Computed values

Formula	Space group	Case	Theory	Remark	Result	experimental value
hafnium zirconium nitride HfZrN₂	I4₁/amd	(001) surface, 9.1 Å film	rev-vdW-DF2	-	E_vac − EF 2.50 eV	-
Hf₂ZrTi₃C₂N₄	Amm2	-	revTPSS	doubtful: it includes the strain energy of another functional's geometry	ΔE_mix vs. I4mm HfZr₂CN₂ and I4mm HfTi₂CN₂ 37.50 meV atom⁻¹	-
zirconium diboride	-	thin (11-20)-oriented layer, about 8 Å thick, with Sc for the outermost Zr	rev-vdW-DF2	-	N(E) within ~0.2 eV of EF 0.410 states/eV per atom	-
Ru2CSi	P21	(100) surface, 13.2 Å film	DFT-PBEsol	-	calculated electronic band gap 0.00 eV	-
gallium aluminum phosphide Ga₂AlP₃	Imm2	(010) surface, 17.5 Å film	DFT-PBE	-	ionisation energy 5.48 eV	-
bismuth gallium sulfide BiGaS₃	-	free-standing 2D crystal	DFT-PBEsol	-	maximum zone-centre vibrational frequency of the computational cell 309.1 cm^-1	-
B₄As₃Sb	Cm	substitutional Si on the As site (site 1 of 3), 16.7% Si	DFT-PBE	-	calculated largest energy gap near the Fermi level 0.688 eV; calculated highest occupied to lowest unoccupied eigenvalue gap 0.000 eV	-
tin monoxide	Pmn2₁	-	HSE06@PBE	-	calculated electronic band gap 2.16 eV	SnO (P4/nmm): band gap 0.7 eV (indirect, optical absorption)
intermetallic Ta₂CuPtAl₄	Cmmm	-	LAK	-	calculated electronic band gap 0.00 eV	-
Hf₂Si₂SeS	P4mm	substitutional Cl on the S site, 1 in 4	DFT-PBE	-	substitutional energy 0.87 eV	-
alpha-zirconium	-	-	DFT (r2SCAN)	-	N(E) within ~0.2 eV of EF 0.829 states/eV per atom; average vF 3.419 10⁵ m/s	-
cupric oxide(101)	P4₂/mmc	10.1 Å film	DFT-PBEsol	-	E_surf 0.73 J/m²	-
α-Ga4GeO8	C2/m	Zn substituting for Ga (6-fold site), 1 in 8	revPBE	-	total spin moment ms of the cell 1 μB; largest local magnetic moment (spin contribution) 0.181 μB	-
calcium barium zirconium oxide CaBaZr₂O₆	Amm2	-	DFT-PBEsol	-	volume 14.1 A^3/atom	-
scandium zinc aluminum oxide ScZnAlO₄	R3m	-	rigid-ion Morse (force field)	-	volume 11.6 A^3/atom	-
Sn4Se5S3	Cm	sheet, 1 layer	MACE-MPA-0+D3(BJ) (machine-learned potential)	-	cleaving energy 0.37 J/m²	-